Crystal, Symmetry, System, Functional, Remark, Result
gas-phase dissociative ionization e⁻ + Rh(thd)(CO)2 → Rh(thd)(CO) + CO⁺ + 2 e⁻, -, "thd: 2,2,6,6-tetramethyl-3,5-heptanedionato", B2GP-PLYP-D3(BJ)//ωB97X-D3(BJ), not checked against measurements, thermochemical reaction threshold ΔE(0 K) 16.47 eV
one added water molecule (whole or as two hydroxyls) in amorphous Ga-Zn oxide (Ga:Zn = 2:1), -, "at a site beside a void where it rests at charge 0 as two hydroxyls, with O bonded to Ga at 1.87 Å, Zn at 2.12 Å, and O bonded to Ga at 1.92 Å, Zn at 2.05 Å, Zn at 2.16 Å", HSE06 (relaxed in HSE06), "a learned potential made the glass; not checked against measurements, and a related check on crystals missed; one site in one model; includes a lasting rearrangement of the glass", energy of two hydroxyls relative to the intact molecule -0.20 eV
polar orthorhombic (Pca21) Hf0.5Zr0.5O2 with Ge on 6.25% of the cation sites, -, "(111) film at -2% biaxial strain, one quasi-random Hf15Zr15Ge2O64 cell, uniform polarization reversal with oxygen crossing the cation planes, through Pbcm", PBEsol, the same calculation in r2SCAN+rVV10 missed its lab check; real films switch at far lower fields, "intrinsic Ec from the steepest slope of the path (forward) 16.0 MV/cm; intrinsic coercive field from the maximum slope of the switching path, backward 15.1 MV/cm"
gaseous LaO⁺, -, "singlet, cation of: lanthanum monoxide", ωB97X-D3(BJ), -, d(La–O) 1.856 Å
ordered Hf0.5Zr0.5O2, No. 7, "titanium atom occupying a hafnium lattice site (TiHf), polar orthorhombic phase, Hf and Zr in alternate (001) planes, charge -1, spin 1/2, about C1 symmetry, nucleus: O with 1 Hf at 2.01 Å, 1 Zr at 2.11 Å and 1 Ti at 2.13 Å, 2.13 Å from the atom with the most spin", HSE06, -, smallest-magnitude principal value of the ¹⁷O hyperfine tensor -1.13 MHz; oxygen-17 hyperfine interaction tensor eigenvalue with the middle absolute value 3.03 MHz; largest-magnitude principal value of the ¹⁷O hyperfine tensor 3.79 MHz; A_iso^core(¹⁷O) 0.13 MHz
amorphous Al2O3 with 7.2 OH/nm², -, "MoCl5 adsorbed on a full inhibitor layer of dichlorodimethylsilane (bound by SiMe2Cl2 + H* → SiC2H6Cl* + HCl; 3.6 per nm²), less one molecule per cell,, 1.11 nm² of surface per supercell", transition-state theory on r2SCAN+rVV10, not checked against measurements; one patch of a glass that a learned potential made; the slab has a lower form; with estimated vibrations, "Ea(molecular desorption, 400 °C) in the Arrhenius rate law 0.50 eV; log10 of the prefactor of molecular desorption in s⁻¹ at 400 °C 16.5; base-10 logarithm of the rate constant for desorption of the intact molecule in s⁻¹ at 250 °C 11.7; base-10 logarithm of the rate constant for desorption of the intact molecule in s⁻¹ at 400 °C 12.8"
wurtzite GaN, P63mc, "interstitial O, charge 0, Cs symmetry, local vibrational mode: the 3rd highest of 3, in a phonon gap", RPBE at r2SCAN's lattice, "its lab check passed, but had no case like this", harmonic frequency 369 cm-1
second transition state in the aqueous oxidation of the Ge-Ge bond of Ge(GeH3)(SiH3)(OH)-GeH3 (a cluster model of SiGe) by H2O2, -, "3 further explicit waters, etchant at 1 mol/L, multistep oxidation; at this point: Ge-O forms, Ge-Ge breaks, O-O breaks and H transfer", B3LYP-D4/C-PCM, -, Ge-Ge bond distance (bond to the leaving group) 2.621 Å; imaginary frequency magnitude 367 cm-1
gaseous InMe3(py), -, name: trimethyl(pyridine)indium, r2SCAN-D4//ωB97X-D3(BJ), not checked against measurements, VIE 7.75 eV; adiabatic ionization energy 6.90 eV; VEA 0.19 eV; electron affinity (adiabatic) 0.65 eV; vertical electron detachment energy of the anion 0.86 eV
amorphous In-Ga-O with In:Ga = 1:5, -, "Ga atom (bonded to 4 O at 1.81 to 1.88 Å) (the higher in coupling of 2 such), no defects, quench #2", r2SCAN with semicore states, such values missed their lab check; a learned potential made the glass, ⁷¹Ga quadrupole coupling C_Q (eQV_zz/h) -14.0 MHz
pristine Mo(110), -, "reaction Hf(OiPr)4 → Hf(OiPr)3* + OiPr* (Hf(OiPr)4 = tetraisopropoxohafnium), 1.54 nm² of surface per supercell", RPBE//r2SCAN+rVV10, not checked against measurements, "ΔEr for forming the adsorbed products from the non-interacting reactants, with the surface annealed -0.27 eV"
an adlayer of atomic Al on Ru(10-11), -, 0.93 nm² cell, rev-vdW-DF2, -, electron work function at a surface coverage of 9.7 nm⁻² 4.38 eV; average Bader charge per adsorbate at a coverage of 9.7 nm⁻² 0.98 e; electron work function at a surface coverage of 11.9 nm⁻² 4.46 eV; average Bader charge per adsorbate at a coverage of 11.9 nm⁻² 0.92 e; electron work function at a surface coverage of 15.1 nm⁻² 4.44 eV; average Bader charge per adsorbate at a coverage of 15.1 nm⁻² 0.88 e
gaseous SiFCl, -, name: chlorofluorosilylene, binary-encounter-Bethe (BEB) theory on Hartree-Fock orbitals with an ωB97M-V threshold, -, maximum of the total ionization cross section σ_ion(E) for electron collisions 6.79 Å²
polar o-phase (Pca21) ZrO2 (001) film with 12 layers of metal ions and vacuum on both sides, -, "polar axis along c, 1×2 supercell, 1 O²⁻ transferred from the negative to the positive surface per 53 Å²", r2SCAN+rVV10, not checked against measurements; the k-mesh can miss a band edge, "EA (bulk band edge, positive polar face) 3.06 eV; EA (bulk band edge, negative polar face) 3.28 eV"
an O vacancy with added N near the interface of amorphous Al2O3 on amorphous InGa3Zn2O8, -, 4.9 Å into the amorphous InGa3Zn2O8 from interface 1, TASK, one site in one model; the glass itself may hold the carrier; includes a wider rearrangement of the stack; the same calculation in HSE06 missed its lab check, "Et − Ev (+3/+2), a-InGa3Zn2O8 0.52 eV; Et − Ev (+2/+1), a-InGa3Zn2O8 0.90 eV"
gas-phase dissociative electron attachment e⁻ + HfCp(NMe2)3 → HfCp(NMe2)2⁻ + NMe2, -, -, r2SCAN-D4//ωB97X-D3(BJ), not checked against measurements, thermochemical reaction threshold ΔE(0 K) 3.62 eV
beta-SiC, -, "boron atom occupying a silicon lattice site (BSi), 3C polytype, charge 0, spin 1/2, about C3v symmetry, nucleus: Si with 4 C at 1.89 Å, 3.47 Å from the atom with the most spin, mean of 3 alike", HSE06, the isotropic part lacks core polarization, isotropic hyperfine interaction with the ²⁹Si nucleus 2.96 MHz; anisotropic ²⁹Si hyperfine constant b (A∥ = a + 2b) -0.33 MHz
"reaction TiBr4(g) + 6 SiHCl3(g) → TiSi2(s) + 4 SiCl4(g) + 4 HBr(g) + 2 HCl(g), per TiBr4 consumed", -, -, ωB97M(2) with measured sublimation enthalpies and rev-vdW-DF2's formation energy of the solid, the same calculation in ωB97M-V missed its lab check, ΔH(298 K) of reaction 4.11 eV
aqueous scission of the scandium–oxygen bond in ScF2(H2O)-OSc(OH)2(H2O) (a molecular model for Sc2O3) by HF in the presence of H3O⁺, -, "via initial addition of the incoming ligand to the metal, 1 M etchant as a preformed complex, 3 added explicit waters", r2SCAN-D4/SMD//B3LYP-D4, "this method missed its lab check; the metal has fewer neighbors than in many solids, so may react far more easily than its film; the metal may hold too few waters; ωB97M-V's barriers on metals are below measured ones; forms with a further bridge, which can be much lower, were left out", activation free energy at 25 °C (largest rise from the reactants or any earlier minimum) 43.7 kJ mol⁻¹; log10(k_Eyring/s⁻¹) per bond at 25 °C with 1 mol/L pre-associated etchant 5.1
non-crystalline InGaZnO4 formed by cooling at 270 kelvin per picosecond, -, "Ga atom (bonded to 4 O at 1.79 to 1.89 Å), no defects, quench #7", HSE06 on r2SCAN geometries, such values missed their lab check; a learned potential made the glass, ⁷¹Ga quadrupole coupling C_Q (eQV_zz/h) -21.4 MHz
the gas-phase dissociation YOF⁻ → YO⁻ + F, -, -, ωB97M-V//ωB97X-D3(BJ), not checked against measurements, energy of dissociation at 0 K 5.81 eV
Ge-I, -, "substitutional beryllium impurity (BeGe), BTE-RTA, T = 300 K, q = -2, n_def = 1e20 cm⁻³, carrier-phonon scattering not included", HSE06 (partly with r2SCAN force constants) + T-matrix and Boltzmann transport, "the same calculation in r2SCAN missed its lab check on dopants that give free carriers; from a small supercell, whose images affect the defect strongly", phonon frequency at 50% cumulative lattice thermal conductivity 1.3 THz; phonon mean free path Λ corresponding to a normalized cumulative thermal conductivity of 50% 630 nm
diffusion of the Al vacancy along the coincidence interface of Al-terminated θ-CuAl2(001) with TiN(001), -, "matched at 1:4 surface cells, rotated by 0°, TiN strained by 0.3% and 0.3%", r²SCAN, this method missed its lab check; an idealized interface, "migration energy barrier in the [010] direction 0.54 eV; migration energy barrier in the [-100] direction 0.54 eV; lowest-direction migration energy relative to bulk -0.02 eV; migration barrier in the easiest direction minus the bulk's, plus the segregation energy -0.41 eV"
conversion of adsorbed Rh(CH2CHCH2)2 and adsorbed oxygen into adsorbed Rh(CH2CHCH2) and adsorbed CH2CHCH2O on Rh(111), -, -, r2SCAN+rVV10//rev-vdW-DF2, this method puts whole depositions too far uphill; the slab's lower magnetic state isn't used, reaction energy for separately adsorbed reactants and products 0.60 eV